Crystal	Space group	Case	Functional	ΔH_f [eV atom⁻¹]
cubic Na6SrBr8	Fm-3m, #225	-	r²SCAN+rVV10	-1.9
tetragonal Sc13N15	I4mm, #107	-	r2SCAN	-2.0
tetragonal Pt4Si	P4/nmm, #129	-	r2SCAN	-0.5
monoclinic Zn2AuAlS4	C2, #5	-	r2SCAN	-0.8
monoclinic CuMg11Ni12O24	Cm, #8	-	r²SCAN+U	-2.1
triclinic Li4WO5	P-1, #2	-	r2SCAN	-2.4
rhombohedral TaSbN2	R-3m, #166	-	r²SCAN+rVV10	-0.6
rhombohedral Li2ZnTi21Se42I	R3, #146	-	r²SCAN+rVV10	-1.3
Sc6Ge3N8	P-3m1	no spin	r2SCAN	-1.4
NaTlSr3O4	R-3m	-	r²SCAN+rVV10	-2.4
cubic TlCu2PSe3	P213, #198	-	r²SCAN+rVV10	-0.1
monoclinic Y7Cu16Sc8AlTe32	C2/m, #12	-	HSEsol	-1.0
Sr2TaO4Cl	Pbcm	-	r2SCAN	-3.2
orthorhombic Sc5Hf6N12	Cmcm, #63	-	r2SCAN	-2.1
hexagonal BaMg2Pt3	P6/mmm, #191	-	r2SCAN	-0.8
cubic CsHf2V3O12	P213, #198	-	r2SCAN	-3.0